Calculated properties

Crystal	Space group	System	Method	Remark	Ionization potential [eV]	measured
Mo1 S1 Se1	P3m1	2D sheet, 1L	LDA	doubtful	5.55	-
Al1 As1 Ga1 N1	P3m1	(112̄0)-oriented surface, slab thickness = 5.4 Å	PW91	-	5.05	-
3R-MoTe2	R3m	sheet, 1 layer	HSE06@PBE	-	4.96	MoTe2 (P63/mmc): ionisation energy = 4.9 eV ((0001) face, photoemission)
O6 Ta2 Zn1	C2	(001)-oriented surface, slab thickness = 11.7 Å	PBE	-	6.00	-
Al2 As1 P1	P4̄m2	(100)-oriented surface, slab thickness = 6.0 Å	LDA	-	5.54	-
BP	P63/mmc	sheet, 2 layers	HSE06	-	5.52	-
PbSn2SSe2	P-3m1	(10-10) surface, 14.5 Å film	PBEsol	-	4.51	-
AlN	-	(11-20) film, about 8 Å thick	revTPSS	-	5.65	-